Calculations on an O atom (of a hydroxyl; neighbours Ga at 1.85 Å (which has 4 O), In at 2.16 Å (4 O); H at 1.007 Å; 1.01 Å from the defect) at an O vacancy holding two H (charge +2; as one H on metal and a hydroxyl; the missing O was bonded to 2 In, 1 Ga and 1 Zn; nearest metals In at 1.6 Å, Ga at 2.4 Å, In at 2.5 Å, Zn at 2.8 Å and In at 3.7 Å) in amorphous In-Ga-Zn-O (In:Ga:Zn = 4:1:1) with r2SCAN meta-GGA (remark: such values missed their lab check; a learned potential made the glass) yield a ¹⁷O quadrupole coupling constant (C_Q) of 5.52 MHz and an electric-field-gradient (EFG) asymmetry η of 0.61.
With r2SCAN meta-GGA, we obtain for an O atom (bonded to 1 In and 3 Zn; 3.26 Å from the defect) at an O vacancy (charge +2; the missing O was bonded to 1 In, 1 Ga and 2 Zn; nearest metals In at 2.4 Å, Zn at 2.4 Å, Ga at 2.6 Å, Zn at 3.0 Å and Zn at 3.2 Å) in amorphous InGaZnO₄ quenched at 270 K/ps (remark: such values missed their lab check; a learned potential made the glass; the sign means little, as η is near 1) a ¹⁷O quadrupole coupling constant (C_Q) of 2.25 MHz and an electric-field-gradient (EFG) asymmetry η of 0.99.
With r2SCAN meta-GGA, we obtain for an O atom (bonded to 3 Ga at 1.79 to 1.90 Å) in amorphous Ga2O3 (defect-free, quenched sample 1) (remark: such values missed their lab check; a learned potential made the glass) a ¹⁷O quadrupole coupling constant (C_Q) of 5.29 MHz and an electric-field-gradient (EFG) asymmetry η of 0.74.
With LAK on r2SCAN geometries, we obtain for an O atom (bonded to 3 In; 2.92 Å from the defect) at interstitial H (charge -1; as a hydroxyl; nearest metals In at 2.7 Å, In at 2.7 Å, In at 2.8 Å, In at 3.0 Å and In at 3.1 Å) in am-In₂O₃ (remark: such values missed their lab check; a learned potential made the glass; it may ionize in a larger cell; metals trap two of the electrons, and in HSE06 such forms are almost never as stable as charge +1) a ¹⁷O quadrupole coupling constant (C_Q) of 3.80 MHz.
With LAK on r2SCAN geometries, we obtain for an O atom (bonded to 2 In and 1 Zn at 1.90 to 2.08 Å) in amorphous In-Ga-Zn-O (In:Ga:Zn = 4:2:3) (undefected host, quenched structure no. 6) (remark: such values missed their lab check; a learned potential made the glass) a ¹⁷O quadrupole coupling constant (C_Q) of 5.53 MHz.
Calculations on an O atom (bonded to 1 In, 1 Ga and 2 Zn; 3.37 Å from the defect) at an O vacancy (charge 0; the missing O was bonded to 2 Ga and 1 Zn; nearest metals Ga at 1.5 Å, Ga at 1.6 Å, Zn at 2.1 Å, Zn at 3.4 Å and Ga at 3.5 Å) in amorphous In-Ga-Zn-O (In:Ga:Zn = 1:2:1) with LAK on r2SCAN geometries (remark: such values missed their lab check; a learned potential made the glass; the sign means little, as η is near 1) yield a ¹⁷O quadrupole coupling constant (C_Q) of -1.98 MHz.
Calculations on an O atom (bonded to 1 In and 3 Zn; 3.73 Å from the defect) at interstitial H (charge -1; as H on metal; nearest metals Zn at 1.6 Å, Zn at 1.9 Å, In at 2.9 Å, Zn at 3.0 Å and Zn at 3.0 Å) in a-In-Zn-O (cation ratio In:Zn = 1:3) with r2SCAN meta-GGA (remark: such values missed their lab check; a learned potential made the glass; usually not the lowest form at this charge) yield a ¹⁷O quadrupole coupling constant (C_Q) of 1.91 MHz and an electric-field-gradient (EFG) asymmetry η of 0.21.
With LAK on r2SCAN geometries, we obtain for an O atom (bonded to 1 In, 1 Ga and 1 Zn; 3.05 Å from the defect) at interstitial H (charge -1; as H on metal; nearest metals Zn at 1.5 Å, Ga at 2.1 Å, In at 2.6 Å, In at 3.2 Å and Ga at 3.5 Å) in amorphous In-Ga-Zn-O (In:Ga:Zn = 2:1:1) (remark: such values missed their lab check; a learned potential made the glass; usually not the lowest form at this charge) a ¹⁷O quadrupole coupling constant (C_Q) of 3.61 MHz.
With LAK on r2SCAN geometries, we obtain for an O atom (bonded to 2 In and 1 Zn; 2.79 Å from the defect) at interstitial H (charge -1; as H on metal; nearest metals Zn at 1.6 Å, Zn at 1.7 Å, In at 2.6 Å, In at 2.7 Å and In at 3.5 Å) in amorphous In-Ga-Zn-O (In:Ga:Zn = 3:1:1) (remark: such values missed their lab check; a learned potential made the glass; usually not the lowest form at this charge; includes a lasting rearrangement of the glass) a ¹⁷O quadrupole coupling constant (C_Q) of 5.61 MHz.
Calculations on an O atom (bonded to 2 In and 2 Zn; 3.56 Å from the defect) at interstitial H (charge -1; as H on metal; nearest metals Zn at 1.7 Å, In at 1.9 Å, Ga at 2.9 Å, Zn at 3.4 Å and Zn at 3.5 Å) in amorphous In-Ga-Zn oxide (In:Ga:Zn = 1:1:2) with r2SCAN meta-GGA (remark: such values missed their lab check; a learned potential made the glass; usually not the lowest form at this charge) yield a ¹⁷O quadrupole coupling constant (C_Q) of 1.55 MHz and an electric-field-gradient (EFG) asymmetry η of 0.59.
With LAK on r2SCAN geometries, we obtain for an O atom (bonded to 3 In and 1 Zn; 3.70 Å from the defect) at interstitial H (charge -1; as a hydroxyl; nearest metals In at 2.5 Å, In at 2.6 Å, Zn at 2.6 Å, Zn at 2.7 Å and In at 2.9 Å) in amorphous In-Ga-Zn-O (In:Ga:Zn = 5:1:6) (remark: such values missed their lab check; a learned potential made the glass; it may ionize in a larger cell; metals trap two of the electrons, and in HSE06 such forms are almost never as stable as charge +1; includes a lasting rearrangement of the glass) a ¹⁷O quadrupole coupling constant (C_Q) of 2.19 MHz.
Calculations on an O atom (bonded to 1 In, 1 Ga and 1 Zn; to 2 In, 1 Ga and 1 Zn without the defect; 3.43 Å from the defect) at an O vacancy holding one H (charge -1; as H on metal; the missing O was bonded to 3 In; nearest metals In at 1.5 Å, In at 2.2 Å, Ga at 2.5 Å, In at 2.7 Å and In at 3.5 Å) in amorphous In-Ga-Zn-O (In:Ga:Zn = 3:1:2) with HSE06 on r2SCAN geometries (remark: such values missed their lab check; a learned potential made the glass; it may ionize in a larger cell; metals trap two of the electrons, and in HSE06 such forms are almost never as stable as charge +1; includes a lasting rearrangement of the glass) yield a ¹⁷O quadrupole coupling constant (C_Q) of 5.53 MHz.
With HSE06 on r2SCAN geometries, we obtain for an O atom (bonded to 1 In, 1 Ga and 1 Zn; 3.66 Å from the defect) at interstitial H (charge +1; as a hydroxyl; nearest metals Ga at 2.4 Å, In at 2.7 Å, In at 2.7 Å, Ga at 3.0 Å and Zn at 3.3 Å) in amorphous In-Ga-Zn-O (In:Ga:Zn = 1:3:2) (remark: such values missed their lab check; a learned potential made the glass) a ¹⁷O quadrupole coupling constant (C_Q) of 5.41 MHz.
With r2SCAN with semicore states, we obtain for an O atom (bonded to 2 In and 1 Ga at 1.95 to 2.14 Å) in a-In-Ga-O (cation ratio In:Ga = 1:1) (undefected host, quenched structure no. 1) (remark: such values missed their lab check; a learned potential made the glass) a ¹⁷O quadrupole coupling constant (C_Q) of 4.05 MHz.
With LAK on r2SCAN geometries, we obtain for an O atom (bonded to 2 In and 2 Zn; 3.60 Å from the defect) at interstitial H (charge +1; as a hydroxyl; nearest metals Zn at 2.2 Å, Zn at 2.3 Å, In at 2.4 Å, Zn at 2.8 Å and In at 2.9 Å) in amorphous In-Zn oxide (In:Zn = 1:1) (remark: such values missed their lab check; a learned potential made the glass) a ¹⁷O quadrupole coupling constant (C_Q) of 1.32 MHz.
Calculations on an O atom (neighbours Zn at 1.91 Å (which has 3 O), Zn at 1.95 Å (4 O), Zn at 2.00 Å (4 O), Zn at 2.07 Å (5 O); 2.73 Å from the defect) at an O vacancy (charge 0; the missing O was bonded to 1 In and 3 Zn; nearest metals In at 1.9 Å, Zn at 2.0 Å, Zn at 2.5 Å, Zn at 2.6 Å and Zn at 3.3 Å) in a-In-Zn-O (cation ratio In:Zn = 1:2) with HSE06 on r2SCAN geometries (remark: such values missed their lab check; a learned potential made the glass; the structure isn't a minimum in HSE06; includes a lasting rearrangement of the glass) yield a ¹⁷O quadrupole coupling constant (C_Q) of 3.24 MHz and an electric-field-gradient (EFG) asymmetry η of 0.15.
Calculations on an O atom (bonded to 2 In and 2 Ga; 2.64 Å from the defect) at an O vacancy (charge +2; the missing O was bonded to 3 In and 1 Ga; nearest metals Ga at 2.1 Å, In at 2.2 Å, In at 2.6 Å, In at 2.6 Å and Ga at 3.3 Å) in a-In-Ga-O (cation ratio In:Ga = 2:1) with HSE06 on r2SCAN geometries (remark: such values missed their lab check; a learned potential made the glass) yield a ¹⁷O quadrupole coupling constant (C_Q) of 2.08 MHz.
With LAK on r2SCAN geometries, we obtain for an O atom (bonded to 1 In, 2 Ga and 1 Zn; 2.99 Å from the defect) at an O vacancy (charge +2; the missing O was bonded to 2 Ga and 1 Zn; nearest metals Zn at 2.1 Å, Ga at 2.3 Å, Ga at 2.8 Å, Zn at 3.1 Å and In at 3.1 Å) in amorphous In-Ga-Zn-O (In:Ga:Zn = 2:1:2) (remark: such values missed their lab check; a learned potential made the glass) a ¹⁷O quadrupole coupling constant (C_Q) of -2.16 MHz.
With r2SCAN meta-GGA, we obtain for an O atom (bonded to 4 In; 3.26 Å from the defect) at an O vacancy (charge 0; the missing O was bonded to 3 In; nearest metals In at 1.7 Å, In at 2.0 Å, In at 2.1 Å, In at 3.7 Å and In at 3.7 Å) in a-In-Ga-O (cation ratio In:Ga = 3:1) (remark: such values missed their lab check; a learned potential made the glass; the structure isn't a minimum in HSE06; it may ionize in a larger cell) a ¹⁷O quadrupole coupling constant (C_Q) of 1.92 MHz and an electric-field-gradient (EFG) asymmetry η of 0.73.
Calculations on an O atom (bonded to 2 Ga and 1 Zn; 2.69 Å from the defect) at an O vacancy holding one H (charge -1; as H on metal; the missing O was bonded to 2 Ga and 2 Zn; nearest metals Ga at 1.5 Å, Ga at 1.6 Å, Zn at 1.9 Å, Zn at 2.4 Å and Zn at 2.9 Å) in a-Ga-Zn-O (cation ratio Ga:Zn = 1:1) with HSE06 on r2SCAN geometries (remark: such values missed their lab check; a learned potential made the glass; metals trap two of the electrons, and in HSE06 such forms are almost never as stable as charge +1) yield a ¹⁷O quadrupole coupling constant (C_Q) of 5.08 MHz.
With HSE06 on r2SCAN geometries, we obtain for an O atom (bonded to 2 In and 1 Zn at 2.00 to 2.05 Å) in amorphous In-Ga-Zn-O (In:Ga:Zn = 5:1:3) (undefected host, quenched structure no. 2) (remark: such values missed their lab check; a learned potential made the glass; the sign means little, as η is near 1) a ¹⁷O quadrupole coupling constant (C_Q) of -4.04 MHz.